First-principles data

Formula; System; Theory; Remark; IR band intensity per simulation cell (electric field along the surface normal) [km/mol]
(101)-oriented alpha-cristobalite SiO2 with 4.9 Q3 Si-OH surface sites per nm²; "band of the Si-O stretch of OH bonded to Si (mixed with the bend of OH bonded to Si; motion of the slab's own bonds; 6 modes per cell) at the reacting site before the step O-H* + SiMe2(NMe2)2 → O-SiMe(NMe2)2* + CH4, in-plane cell area of 1.6 nm²"; DFT-PBEsol; not checked against measurements; 380